Calculated properties

At the PBEsol level, rhombohedral Sc₂In₂AlN₅ (space group R3m) shows an average electron effective mass of 0.59 m0.
At the PBEsol+D3 level, triclinic MgGaAlS₃Te (space group P1) shows an average electron effective mass of 0.42 m0.
According to r2SCAN+rVV10, tetragonal Lu₂WO₆ (space group I4̄2m) has an average electron effective mass of 2.38 m0.
At the SOGGA level, CaZnCl4 (space group I41/a) shows an average electron effective mass of 0.40 m0.
At the r2SCAN level, rhombohedral SnCd₂Zn₂Te₅ (space group R3m) shows an average electron effective mass of 0.73 m0.
According to WC, tetragonal CsZnTlH₄ (space group I4mm) has an average electron effective mass of 0.55 m0.
According to r2SCAN, trigonal SrSnWO₆ (space group P312) has an average electron effective mass of 0.75 m0.
According to mTASK, trigonal InAl₂As₂Sb (space group P3m1) has an average electron effective mass of 0.11 m0.
At the HSE06 level, RbICl2 (space group R-3m) shows an average electron effective mass of 0.86 m0.
According to PBEsol, monoclinic Ca₂Ti₂SnSiO₁₀ (space group C2) has an average electron effective mass of 0.98 m0.
According to r2SCAN, hexagonal Na₆AgAuO₂ (space group P6̄m2) has an average electron effective mass of 0.73 m0.
According to PBEsol, trigonal BaSrCd₂O₂S₂ (space group P3m1) has an average electron effective mass of 0.23 m0.
According to r2SCAN, cubic antiperovskite lithium oxybromide has an average electron effective mass of 0.40 m0.
At the LDA level, tetragonal Mg₄SSe₂Te (space group P4̄m2) shows an average electron effective mass of 0.20 m0.
At the TM level, rhombohedral MgCd₄S₂Se₃ (space group R3m) shows an average electron effective mass of 0.13 m0.
According to PBEsol, orthorhombic Lu₃InGaN₅ (space group Imm2) has an average electron effective mass of 0.56 m0.
At the PBEsol level, NaCdClBr2 (space group P21/m) shows an average electron effective mass of 0.34 m0.
According to TASK, tetragonal Mg₂LaNbO₆ (space group I4/m) (remark: doubtful) has an average electron effective mass of 0.97 m0.
According to r2SCAN, tetragonal ScIn₅N₆ (space group P4̄m2) has an average electron effective mass of 0.09 m0.
At the mBEEF level, MgCdZn2S4 (space group P-42m) shows an average electron effective mass of 0.23 m0.
At the mBJ level, monoclinic Cs₂SiGeH₆ (space group Pm) shows an average electron effective mass of 0.89 m0.
At the r2SCAN level, tetragonal Ca₂AgGaTe₄ (space group I4̄2m) shows an average electron effective mass of 0.22 m0.
At the r2SCAN level, Sr2PbSnO6 (space group P21/c) shows an average electron effective mass of 0.49 m0.
At the r2SCAN level, rhombohedral ScZn₃GaO₆ (space group R3m) shows an average electron effective mass of 0.32 m0.
At the HSE06+D3(BJ) level, PTeS2 (space group P1) (remark: doubtful) shows an average electron effective mass of 0.30 m0.
According to PBEsol, rhombohedral HgZn₂S₃ (space group R3m) has an average electron effective mass of 0.10 m0.
According to r2SCAN, trigonal Al₄PAsSb₂ (space group P3m1) has an average electron effective mass of 0.24 m0.
At the HSE12s level, tetragonal LaAg₂GaS₄ (space group I4̄) shows an average electron effective mass of 0.32 m0.
At the PBEsol level, monoclinic CsAg₂Cl₂I (space group P2₁/m) shows an average electron effective mass of 0.41 m0.
According to r2SCAN, rhombohedral KBr₂Cl (space group R3̄m) has an average electron effective mass of 0.98 m0.
According to r2SCAN, monoclinic Zn₂SnGeN₄ (space group Pc) has an average electron effective mass of 0.14 m0.
According to GLLB-SC, SrPdBr6 (space group R-3) has an average electron effective mass of 2.14 m0.